NaO₂ (space group Pbca, #61) by r²SCAN → total magnetic moment per atom 0.33 Bohr magnetons per atom
ordered Cd₀.₈Zn₀.₂Te (space group R3m, #160) by HSE06 + SOC → thermoelectric power of the undoped crystal parallel to the a axis at 600 K -681 uV/K, c-axis Seebeck coefficient α_c (undoped, T = 600 K) -858 uV/K, c-axis Seebeck coefficient α_c (undoped, T = 900 K) -542 uV/K